DFT results

PBEsol run on Heusler TiCo2Sn (Fm-3m), point defect Ni_Co, 12.5% Ni (remark: doubtful: the average over energy may be far from the value at the Fermi level itself, and can even change the other way) finished: spin polarisation near the Fermi level = -4.70 %
PBE run on half-Heusler NiMnSb (F-43m), (110) surface, 8.3 Å film (remark: doubtful: the average over energy may be far from the value at the Fermi level itself, and can even change the other way) finished: spin polarisation near the Fermi level = 65.92 %
PBE run on α-elemental iron(110), 8.0 Å film finished: spin polarisation near the Fermi level = -4.05 %, largest spin moment on one atom = 2.577 μB
WC run on fcc metallic silver, point defect Co_Ag, 1 in 27 finished: spin polarisation near the Fermi level = -27.40 %, net spin moment of the cell = 1.314 μB, largest spin moment on one atom = 1.719 μB
PBEsol run on A-type cerous oxide(0001), 11.9 Å film finished: spin polarisation near the Fermi level = 97.06 %, largest spin moment on one atom = 0.913 μB
revPBE run on Fe1 Ni3, (111)-oriented film, about 10 Å thick, with Pt for the outermost Ni (remark: doubtful) finished: spin polarisation near the Fermi level = -54.48 %
PBEsol run on C1b MnCoSb, point defect Ag_Co, 1 in 8 (remark: doubtful: the average over energy may be far from the value at the Fermi level itself, and can even change the other way) finished: spin polarisation near the Fermi level = 61.24 %
WC run on NiFe, (110) film, about 10 Å thick, with Al for the outermost Fe (remark: doubtful) finished: spin polarisation near the Fermi level = -28.75 %
PBE run on L12 AlFe3(111), 6.2 Å film (remark: doubtful) finished: spin polarisation near the Fermi level = -32.38 %
LDA run on Ni1 Zn1, (110)-oriented film, about 12 Å thick, with Mn for the outermost Zn finished: spin polarisation near the Fermi level = -15.64 %, largest spin moment on one atom = 3.699 μB
PBEsol run on inverse Heusler Mn2RuSi (remark: doubtful: the average over energy may be far from the value at the Fermi level itself, and can even change the other way) finished: spin polarisation near the Fermi level = 69.73 %
PBEsol run on As2 Ba1 Mn1 Nb1(100) (I-4m2), 6.0 Å film (remark: doubtful) finished: spin polarisation near the Fermi level = -32.26 %